DFT results

Calculations on ZrRuOsSi [P4/nmm] (temperature: 300, bands: hse06, carriers: holes, doping: 19) with strained cells' stresses (r2SCAN) yield a longitudinal modulus used as AMSET input of 396 GPa.
With strained cells' stresses (r2SCAN), we obtain for Mg7Si2Bi2 [R-3m] (temperature: 900, bands: hse06, carriers: holes, doping: 19) a longitudinal modulus used as AMSET input of 91 GPa.
With strained cells' stresses (r2SCAN), we obtain for orthorhombic GaO [Pbca] (temperature: 300, bands: hse06, carriers: electrons, doping: 19) a longitudinal modulus used as AMSET input of 148 GPa.
Calculations on SbAsTe3 [C2/m] with strained cells' stresses (r2SCAN+rVV10) yield a longitudinal modulus used as AMSET input of 52 GPa.
Calculations on orthorhombic CdP2 [Pna2_1] with strained cells' stresses (r2SCAN) yield a longitudinal modulus used as AMSET input of 102 GPa.
Calculations on AgCuSiTe3 [Cc] (temperature: 600, bands: hse06, carriers: holes, doping: 19) with strained cells' stresses (r2SCAN+rVV10) yield a longitudinal modulus used as AMSET input of 82 GPa.
Calculations on monoclinic ScBiTe3 [C2/c] (temperature: 600, bands: hse06, carriers: holes, doping: 19) with strained cells' stresses (r2SCAN+D4) yield a longitudinal modulus used as AMSET input of 50 GPa.
With strained cells' stresses (r2SCAN+rVV10), we obtain for triclinic CuAg3Si2Te6 [P1] (temperature: 300, bands: hse06, carriers: holes, doping: 19) a longitudinal modulus used as AMSET input of 71 GPa.
Calculations on orthorhombic Bi2InNi3Zr2Y [Imm2] (temperature: 900, bands: hse06, carriers: electrons, doping: 19) with strained cells' stresses (r2SCAN+rVV10) yield a longitudinal modulus used as AMSET input of 197 GPa.
With strained cells' stresses (r2SCAN+rVV10), we obtain for cubic Bi4Cu3La3 [I-43d] (temperature: 300, bands: hse06, carriers: holes, doping: 19) a longitudinal modulus used as AMSET input of 134 GPa.
Calculations on trigonal Cu3TlS2 [P-3m1] (temperature: 900, carriers: holes, doping: 19) with r²SCAN yield a longitudinal modulus used as AMSET input of 38 GPa.
Calculations on Sn3TeSe2 [Pnma] (temperature: 600, bands: hse06, carriers: electrons, doping: 19) with strained cells' stresses (r2SCAN+rVV10) yield a longitudinal modulus used as AMSET input of 50 GPa.
With strained cells' stresses (r2SCAN+rVV10), we obtain for hexagonal InTe [P6_3/mmc] (temperature: 600, bands: hse06, carriers: holes, doping: 19) a longitudinal modulus used as AMSET input of 40 GPa.
With strained cells' stresses (r2SCAN), we obtain for monoclinic ZnCd2MgAs4 [P2_1] (temperature: 600, bands: hse06, carriers: electrons, doping: 19) a longitudinal modulus used as AMSET input of 99 GPa.
Calculations on Sr6GeN2Se [Pmn21] (temperature: 600, bands: hse06, carriers: holes, doping: 19) with strained cells' stresses (r2SCAN) yield a longitudinal modulus used as AMSET input of 90 GPa.
Calculations on rhombohedral Ca4BaSe5 [R-3m] (temperature: 300, bands: hse06, carriers: holes, doping: 19) with strained cells' stresses (r2SCAN+rVV10) yield a longitudinal modulus used as AMSET input of 94 GPa.
With strained cells' stresses (r2SCAN+rVV10), we obtain for tetragonal AlAuGeTe4 [I-4] (temperature: 600, bands: hse06, carriers: holes, doping: 19) a longitudinal modulus used as AMSET input of 60 GPa.
With strained cells' stresses (r2SCAN+rVV10), we obtain for orthorhombic SnGeSeS [Pmc2_1] a longitudinal modulus used as AMSET input of 60 GPa.
Calculations on monoclinic ScSe2 [C2/m] with strained cells' stresses (r2SCAN) yield a longitudinal modulus used as AMSET input of 82 GPa.
Calculations on orthorhombic SnPd3O8 [Pmn2_1] with strained cells' stresses (r2SCAN) yield a longitudinal modulus used as AMSET input of 329 GPa.
With strained cells' stresses (r2SCAN), we obtain for rhombohedral Ta2Au3Cu3Te8 [R3m] (temperature: 600, bands: hse06, carriers: electrons, doping: 19) a longitudinal modulus used as AMSET input of 57 GPa.
Calculations on tetragonal BaSe2 [I4/mcm] (temperature: 600, bands: hse06, carriers: electrons, doping: 19) with strained cells' stresses (r2SCAN+rVV10) yield a longitudinal modulus used as AMSET input of 69 GPa.
Calculations on rhombohedral ScAgSe2 [R-3m] (temperature: 300, bands: hse06, carriers: holes, doping: 19) with strained cells' stresses (r2SCAN) yield a longitudinal modulus used as AMSET input of 91 GPa.
Calculations on triclinic Sn4Ag3KGe3Si3As12 [P1] with strained cells' stresses (r2SCAN+rVV10) yield a longitudinal modulus used as AMSET input of 76 GPa.
With strained cells' stresses (r2SCAN+rVV10), we obtain for hexagonal SnKSb [P6_3mc] (temperature: 300, bands: hse06, carriers: electrons, doping: 19) a longitudinal modulus used as AMSET input of 47 GPa.
Calculations on monoclinic Sn4AlGaRb2 [P2_1] (temperature: 900, bands: hse06, carriers: holes, doping: 19) with strained cells' stresses (r2SCAN) yield a longitudinal modulus used as AMSET input of 73 GPa.
Calculations on tetragonal Ra2SiSb4 [I-42d] (temperature: 300, bands: hse06, carriers: electrons, doping: 19) with strained cells' stresses (r2SCAN) yield a longitudinal modulus used as AMSET input of 56 GPa.
Calculations on monoclinic HgTe3 [C2] (temperature: 300, bands: hse06, carriers: electrons, doping: 19) with strained cells' stresses (r2SCAN+rVV10) yield a longitudinal modulus used as AMSET input of 45 GPa.
Calculations on orthorhombic B2O3 [Pbcn] (temperature: 300, bands: hse06, carriers: electrons, doping: 19) with strained cells' stresses (r2SCAN) yield a longitudinal modulus used as AMSET input of 392 GPa.
With strained cells' stresses (r2SCAN), we obtain for SnGeSe4 [P4122] (temperature: 900, bands: hse06, carriers: holes, doping: 19) a longitudinal modulus used as AMSET input of 76 GPa.
Calculations on Ag3Cu5O4 [C2/m] (temperature: 600, bands: hse06, carriers: electrons, doping: 19) with strained cells' stresses (r2SCAN+U) yield a longitudinal modulus used as AMSET input of 94 GPa.
Calculations on cubic Au3Y3Sb4 [I-43d] (temperature: 600, carriers: holes, doping: 19) with strained cells' stresses (r2SCAN+rVV10) yield a longitudinal modulus used as AMSET input of 151 GPa.